Calculated properties

GGA-PBE predicts that a substitutional sulfur impurity at the phosphorus site (S_P) in zinc-blende AlP (site fraction 1/27) has a unit-cell edge length a of 5.505 angstrom, a ⟨d_NN⟩ (dopant site, 4-fold coordination) of 2.458 angstrom and a change in cell volume per atom of -0.370 %.
GGA-PBEsol predicts that rhombohedral NiSe has a unit-cell edge length a of 9.833 angstrom, a unit cell dimension c of 3.288 angstrom, a ρ of 7.473 g/cm^3, a ⟨d_NN⟩ of 2.341 angstrom and a separation of the closest pair of atoms of 2.341 angstrom. When it is measured, a = 10.005, c = 3.351 Å (millerite type, below room temperature, hexagonal cell, X-ray diffraction) and the density is 7.23 g/cm³ (mäkinenite).
r²SCAN gives a substitutional hafnium impurity at the tantalum site (Hf_Ta) in titanium tantalum silicide TiTaSi2 [#187] (site fraction 1/9) a unit-cell edge length a of 2.931 angstrom, a unit cell dimension c of 8.305 angstrom, a ⟨d_NN⟩ (dopant site, 12-fold coordination) of 2.843 angstrom and a change in cell volume per atom of 0.673 %.
GGA-PBEsol predicts that a substitutional cadmium impurity at the gallium site (Cd_Ga) in scandium indium gallium nitride Sc2InGaN4 [#11] (site fraction 1/4) has a unit-cell edge length a of 5.477 angstrom, a cell length b of 3.178 angstrom, a unit cell dimension c of 10.53 angstrom, a ⟨d_NN⟩ (dopant site, 6-fold coordination) of 2.299 angstrom and a change in cell volume per atom of 1.969 %.
GGA-PBEsol predicts that a substitutional zinc impurity at the calcium site (Zn_Ca) in palladium calcium selenide Pd5CaSe [#123] (site fraction 1/4) has a unit-cell edge length a of 4.019 angstrom, a unit cell dimension c of 7.038 angstrom, a ⟨d_NN⟩ (dopant site, 12-fold coordination) of 2.784 angstrom and a change in cell volume per atom of -2.080 %.
r²SCAN predicts that Sn [Fm-3m] has a unit-cell edge length a of 4.785 angstrom, a ρ of 7.199 g/cm^3, a ⟨d_NN⟩ of 3.383 angstrom and a separation of the closest pair of atoms of 3.383 angstrom. In experiments on Sn (white, tetragonal, I41/amd), the density is 7.31 g/cm³ (298 K).
GGA-PBEsol predicts that Al2AsSb [#3] has a unit-cell edge length a of 5.935 angstrom, a cell length b of 5.930 angstrom and a unit cell dimension c of 9.327 angstrom.
GGA-PBEsol gives a substitutional nitrogen impurity at the oxygen site (N_O) (site 2 of 3) in B-Ta2O5 (N doping level: 10%) a unit-cell edge length a of 13.01 angstrom, a cell length b of 4.875 angstrom, a unit cell dimension c of 5.522 angstrom, a ⟨d_NN⟩ (dopant site, 2-fold coordination) of 1.960 angstrom and a change in cell volume per atom of 1.475 %.